Computed values

Q: What does DFT-HSE06 give for tetragonal PtRh5 (space group P4/mmm)?
A: The lowest zone-center optical phonon frequency (negative if imaginary) is 83.40 cm⁻¹.

Q: What does DFT-PBEsol give for L12 TaCo3 (space group Pm-3m) (+1.5% biaxial strain in the (001) plane)?
A: The lowest zone-center optical phonon frequency (negative if imaginary) is 164.1 cm⁻¹.

Q: What does PET-OMat-S (machine-learned potential) give for tetragonal AsB5N2P2 (space group I-4m2) (at 7.5 GPa)?
A: The lowest zone-center optical phonon frequency (negative if imaginary) is 168.8 cm⁻¹.

Q: What does DFT-PBEsol give for TaS (space group R-3m)?
A: The lowest zone-center optical phonon frequency (negative if imaginary) is 130.2 cm⁻¹.

Q: What does DFT-HSE06 give for cubic IrMgRuTi (space group F-43m) (+1% biaxial strain in the (111) plane)?
A: The lowest zone-center optical phonon frequency (negative if imaginary) is 169.6 cm⁻¹.

Task: estimate the DFT-PBEsol result for Na2NiZnO4 (space group P2/m) (+1.2% uniaxial strain along [100]).
Answer: lowest zone-center optical phonon frequency (negative if imaginary) 121.1 cm⁻¹

Task: estimate the MACE-MPA-0+D3(BJ) (machine-learned potential) result for triclinic Ba2LaO6Ru (space group P-1) (+1% biaxial strain in the (100) plane, other dimensions held) (remark: not the ground state).
Answer: lowest zone-center optical phonon frequency (negative if imaginary) 47.24 cm⁻¹

Task: estimate the PET-MAD-S 1.6 (machine-learned potential) result for tetragonal HfMg2Pt4Zr (space group P4/mmm).
Answer: lowest zone-center optical phonon frequency (negative if imaginary) -27.70 cm⁻¹

Q: What does DFT-PBEsol give for orthorhombic HKSn (space group Ama2) (-1% biaxial strain in the (001) plane)?
A: The lowest zone-center optical phonon frequency (negative if imaginary) is 38.58 cm⁻¹.

Q: What does DFT-r2SCAN give for hexagonal P2Zr (space group P6/mmm)?
A: The lowest zone-center optical phonon frequency (negative if imaginary) is 69.64 cm⁻¹.

Q: What does PET-OMAD-S (machine-learned potential) give for hexagonal CsSe4TlY2 (space group P-6m2)?
A: The lowest zone-center optical phonon frequency (negative if imaginary) is 36.36 cm⁻¹, the average κ_L at room temperature is 1.354 W/m·K, the lattice thermal conductivity κ_⊥ (normal to c) at room temperature is 1.668 W/m·K, the lattice thermal conductivity parallel to c (300 K) is 0.727 W/m·K and the isotropic average of the lattice thermal conductivity tensor at room temperature in the absence of isotopic disorder is 1.359 W/m·K.

Q: What does rVV10 give for rhombohedral Mo2SSeTe2 (space group R3m) (-1.2% biaxial strain in the (0001) plane)?
A: The lowest zone-center optical phonon frequency (negative if imaginary) is 25.18 cm⁻¹.

Task: estimate the DFT-r2SCAN result for MgScTiCSn (space group Pmmm) (+2.25% uniaxial strain along [010], other dimensions held).
Answer: lowest zone-center optical phonon frequency (negative if imaginary) 119.2 cm⁻¹

Q: What does DFT-r2SCAN give for rhombohedral AgGaLaNi (space group R3m) (on the lattice of LaNiCuGa)?
A: The lowest zone-center optical phonon frequency (negative if imaginary) is 93.60 cm⁻¹.

Q: What does DFT-r2SCAN give for BaCu2Te2 (space group P-3m1) (on the lattice of SrCu2Te2)?
A: The lowest zone-center optical phonon frequency (negative if imaginary) is 46.01 cm⁻¹.

Q: What does DFT-HSE06 give for orthorhombic CGe2SiSn4 (space group Amm2) (-0.8% uniaxial strain along [100])?
A: The lowest zone-center optical phonon frequency (negative if imaginary) is 45.86 cm⁻¹.